Simulation summary

Pd1 V4 in No. 69, under an applied pressure of 4 GPa
functional: GGA-PBEsol
calculated band gap: 0.00 eV

InAlTe2 in Pnma
functional: GGA-PBEsol
calculated band gap: 0.00 eV